DFT results

| formula | space group | system | functional | result |
|---|---|---|---|---|
| tetragonal TiReSi$_4$ | P4/mmm, #123 | - | DFT-r2SCAN | heat of formation -0.38 eV atom⁻¹ |
| Mg3TeO6 | R-3 | neutral O vacancy, O-rich | DFT-r2SCAN | formation energy 3.82 eV |
| W2Te2SeS | P21 | - | r2SCAN+rVV10 | magnetic moment 0.00 μB/atom |
| InBr | Cmcm | (150) surface | r2SCAN+rVV10 | E$_{surf}$ 0.27 J/m² |